formula; case; theory; remark; calculated average energy of the lowest dopant band in the gap above the VB edge [eV]; calculated low-energy edge of the first impurity band in the forbidden gap, referenced to the valence band edge [eV]; calculated top of the lowest impurity band in the gap above the valence band edge [eV]; occupation of the lowest impurity band in the band gap [%]; localisation on the P atom of the lowest in-gap impurity band [%]; P-neighbor fraction of the lowest IB in the gap [%]
monoclinic β-Ga2O3 (C2/m) with 8.33% of the Ga atoms replaced by P (3.2×10²¹ cm⁻³); charge-neutral periodic doping, site bonded to 4 oxygen atoms, cell fixed to the undoped r2SCAN lattice, dopant site symmetry m, no spin-orbit interaction; TASK on r2SCAN geometries; "not checked against measurements; another form is close in energy, and other methods may prefer it"; 0.12; 0.06; 0.16; 100; 1; 60